First-principles data

| crystal | symmetry | theory | mean atomic volume [Å3/atom] |
|---|---|---|---|
| GaAlBP₃ | Cm | rev-vdW-DF2 | 16.9 |